Simulation summary

When the carbon-fluorine pair (C_O–F_O) in monoclinic hafnium oxide (charge 0, spin 1/2, on the O site with 4 Hf at a mean 2.20 Å and the O site with 3 Hf at a mean 2.08 Å, about C1 symmetry, nucleus: Hf with 5 O at 2.07 to 2.17 Å, 1 F at 2.21 Å and 1 C at 2.23 Å, 2.23 Å from the atom with the most spin) is calculated with PBEsol on HSE06 geometries (remark: this charge is never the stable one; the isotropic part lacks core polarization), the ¹⁷⁷Hf isotropic hyperfine parameter a_iso is 66.9 MHz and the axial part (A∥ − A_iso)/2 of the ¹⁷⁷Hf hyperfine tensor is 11.3 MHz.